DFT results

Task: estimate the TPSS result for a N-for-C substitution (NC) (site 1 of 4) in monoclinic ZrTa$_7$C$_8$ (P2/m, #10) (12.5% N doping).
Answer: density of electronic states g(E) within roughly 0.4 eV on either side of the Fermi level 0.301 states/eV per atom

Task: estimate the PBEsol result for a neutral missing Si atom (VSi) (next to 1 Mo, 5 Si and 4 W) in monoclinic W$_3$Mo$_2$Si$_{10}$ (C2/m, #12) (30 atoms per supercell).
Answer: density of electronic states g(E) within roughly 0.4 eV on either side of the Fermi level 0.341 states/eV per atom

Task: estimate the LAK result for Zn substituting for Ir in Co3Ir (P63/mmc) (1 in 6).
Answer: density of electronic states g(E) within roughly 0.4 eV on either side of the Fermi level 0.716 states/eV per atom, spin polarization near E$_F$ -64.81 %, M$_{tot}$ per cell 39.1 Bohr magnetons and maximum site-projected spin moment 2.052 Bohr magnetons

Task: estimate the PBE+D3 result for a neutral Cu_Ag center in Ag1 As2 Cu1 S2 (Pmn2₁) (24-site supercell).
Answer: density of electronic states g(E) within roughly 0.4 eV on either side of the Fermi level 0.099 states/eV per atom